Crystal & System & Functional & Remark & Result \\
\hline
perovskite SrTiO₃ with 1 V_Sr + 1 V_O per 8 f.u. & lowest arrangement found, stress-free, space group Amm2, pseudocubic axes a ≤ b ≤ c & DFT (LDA) & not checked against measurements; functionals disagree on whether it's polar; omits the quantum motion that keeps real SrTiO3 non-polar; includes local shifts around the defects & avg. Ti polar shift ∥ a 0.055 angstrom; average b-axis polar displacement of titanium atoms 0.055 angstrom; site-averaged Ti polar displacement δ_c 0.000 angstrom \\
amorphous Ga2O3 & O atom (bonded to 3 Ga; 3.67 Å from the defect) at an O vacancy (charge +2; the missing O was bonded to 3 Ga; nearest metals Ga at 2.0 Å, Ga at 2.1 Å, Ga at 2.7 Å, Ga at 3.0 Å and Ga at 3.0 Å) & LAK on r2SCAN geometries & such values missed their lab check; a learned potential made the glass & electric quadrupole coupling constant C_Q of the O-17 nucleus 2.79 MHz \\
proton dissociation step [Mn(C₃H₄N₂)(H₂O)₅]^2+ <=> [Mn(C₃H₄N₂)(OH)(H₂O)₄]^+ + H^+ in water & ligand, in any protonation state: imidazole & r2SCAN-D4/SMD//B3LYP-D4 with no outer waters and a literature proton hydration energy & the same calculation in ωB97M-V/SMD missed its lab check; the method's mean absolute error on like measurements is 4.0 log units & −log K_a at 25 °C 11.0 \\
the aqueous equilibrium [SrF(H2O)7]⁺ ⇌ [SrF(OH)(H2O)6] + H⁺ & - & PBE0-D3(BJ)/SMD//B3LYP-D4 with no outer waters and a literature proton hydration energy & the same calculation in ωB97M-V/SMD missed its lab check; the method's mean absolute error on like measurements is 4.1 log units & −log K_a at 25 °C 18.2 \\